Calculated properties

PET-MAD-S 1.6 (machine-learned potential) predicts that Ru4AuGa5 (P4/mmm) has an elastic constant C44 of 48.47 GPa, a Poisson's ratio (Hill average) of 0.327, a longitudinal speed of sound in a polycrystal of 4.752 km/s, a transverse speed of sound in a polycrystal of 2.411 km/s and an elastic Debye temperature of 333.7 K.
SCAN gives Sc3CoCd (P63/mmc) a density of states within about 0.2 eV of the Fermi level of 1.106 states/eV per atom.
MACE-MPA-0 (machine-learned potential) gives Ti6FeGa2 (P-62m) a bulk modulus of 110 GPa.
WC predicts that Hf5TaVC3 (P3m1) has a density of states within about 0.2 eV of the Fermi level of 0.647 states/eV per atom, a spin polarisation near the Fermi level of 4.67 % and a largest spin moment on one atom of 1.083 μB.
DFT-r2SCAN gives HfTaV2C4 (C2/m) a formation energy of -0.72 eV/atom.
rVV10 gives C2As4O4Se3 (C2/c) (remark: doubtful) a hole mass (harmonic mean over directions) of 1.039 m_e.
DFT-r2SCAN predicts that Ag2InGaO4 (P-31m) has a volume of 13.3 Å³/atom.
DFT-r2SCAN predicts that BaLa5S8 (I-4) has a volume of 24.8 Å³/atom.
DFT-PBEsol gives Cd5ZnSe4Te2 (P3m1) a theoretical band gap of 0.00 eV.
HSE12 gives RuNiAl2 (P4/mmm) an elastic constant C13 of 106.2 GPa, an elastic constant C33 of 370.6 GPa, an elastic constant C44 of 110.8 GPa, a Poisson's ratio (Hill average) of 0.246, a longitudinal speed of sound in a polycrystal of 7.061 km/s and a transverse speed of sound in a polycrystal of 4.099 km/s.
DFT-PBEsol predicts that CrPt5 (P4/mmm) (ε_biax = -1% in the (001) plane) has a magnetic moment of 0.05 μB/atom.
PET-OMat-S (machine-learned potential) gives EuNiSn3 (I4mm) (ε_biax = +1.6% in the (001) plane) a volume of 24.9 Å³/atom.
DFT-PBEsol predicts that Hg5ZnS2Te4 (P3m1) (remark: without LO-TO splitting) has a highest zone-center phonon of 293 cm-1.
PBEsol+D3(BJ) gives Au2PbSb (P4/mmm) a theoretical band gap of 0.00 eV.
OFR2 gives Mg2Hg2ZnTe5 (I-4m2) (under biaxial strain of +2% in the (001) plane, other dimensions fixed) an electron effective mass of 0.08 m_e.
DFT-PBEsol gives In6AlSb7 (R3m) (-1.5% uniaxial strain along [1-100]) an energy relative to the unstrained cell of 1.366 meV/atom and a uniaxial stress, positive in tension of -0.862 GPa.
DFT-PBEsol gives LuNbSe4 (C2/c) (ε_biax = +0.5% in the (001) plane) a density of states within about 0.4 eV of the Fermi level of 0.184 states/eV per atom, an energy relative to the unstrained cell of 0.295 meV/atom and a mean in-plane stress, positive in tension of 0.461 GPa.
r2SCAN+SOC gives Ga4Al3N4As3 (Imm2) a density of states within about 0.4 eV of the Fermi level of 0.070 states/eV per atom.
DFT-HSE06 gives CoNi4Cu3 (Cmmm) (remark: doubtful: it relaxed to a cell whose proportions differ from the given one's by over 8%) a formation energy of -0.03 eV/atom.
optB88-vdW predicts that ScWF6 (Fm-3m) has a bulk modulus of 102 GPa.
MACE-MPA-0 (machine-learned potential) gives Pt3O8 (R-3) a bulk modulus of 94 GPa.
PBEsol+DMFT predicts that Cs2NaMnH6 (P-3m1) (ε_biax = -3% in the (0001) plane) has a theoretical band gap of 0.75 eV.
DFT-r2SCAN gives TaCu6Al5 (Cmmm) a volume of 13.4 Å³/atom.
DFT-PBEsol predicts that Ga3Te4 (C2/m) has a volume of 27.6 Å³/atom.